r2SCAN predicts that amorphous Si53Al28Y14Ti5 oxynitride with 36% N (remark: a learned potential made the glass) has a calculated electronic band gap taking tail states into account of 2.66 eV.
r2SCAN gives amorphous Al50Si26La24 oxide (remark: a learned potential made the glass) a calculated electronic band gap taking tail states into account of 4.25 eV.
r2SCAN predicts that Al-Si-O glass (cation ratio Al:Si = 67:33) (remark: a learned potential made the glass) has a calculated electronic band gap taking tail states into account of 4.54 eV.
HSE06 predicts that Sr25.1Si18.9O42N14 glass (remark: a learned potential made the glass) has a calculated electronic band gap taking tail states into account of 3.58 eV.
HSE06 predicts that amorphous La59Si41 oxide (remark: a learned potential made the glass) has a calculated electronic band gap taking tail states into account of 5.45 eV.
HSE06 gives Al23.4Si15.6O50.7N10.4 glass (remark: a learned potential made the glass) a calculated electronic band gap taking tail states into account of 4.76 eV.
HSE06 gives Si29.6Mg10.4O40.8N19.2 glass (remark: a learned potential made the glass) a calculated electronic band gap taking tail states into account of 4.31 eV.
HSE06 predicts that amorphous Si70Sr30 oxide (remark: a learned potential made the glass) has a calculated electronic band gap taking tail states into account of 5.10 eV.
HSE06 gives Si28.3Ta5.8Al2.2O42N21.6 glass (remark: a learned potential made the glass) a calculated electronic band gap taking tail states into account of 3.52 eV.
HSE06 gives amorphous La48Si47Ti5 oxynitride with 23% N (remark: a learned potential made the glass) a calculated electronic band gap taking tail states into account of 3.98 eV.
HSE06 gives Si14.7Al11.3Y7.2Ta4.5O49.8N12.5 glass (remark: a learned potential made the glass) a calculated electronic band gap taking tail states into account of 4.32 eV.